{"formula": "strontium gallium tantalate", "sg": "I4/m", "case": "-1% uniaxial strain parallel to [001]", "xc": "PET-OMat-S (machine-learned potential)", "energy relative to the unstrained cell [meV/atom]": 0.771, "uniaxial stress, positive in tension [GPa]": -1.916}
{"formula": "W2TaN3", "sg": "P-62c", "case": "(0001) in-plane biaxial strain of +2.4%", "xc": "MACE-MPA-0 (machine-learned potential)", "energy relative to the unstrained cell [meV/atom]": 26.26, "mean in-plane stress, positive in tension [GPa]": 15.38}
{"formula": "AlGa3O6", "sg": "Cm", "case": "under +4.5% shear between [100] and [010]", "xc": "SevenNet-0 (machine-learned potential)", "energy relative to the unstrained cell [meV/atom]": 5.888, "shear stress [GPa]": 3.981}
{"formula": "GeSiN2O", "sg": "P2_1", "case": "+1% uniaxial strain parallel to [010]", "xc": "PET-OMAD-S (machine-learned potential)", "energy relative to the unstrained cell [meV/atom]": 1.074, "uniaxial stress, positive in tension [GPa]": 2.658}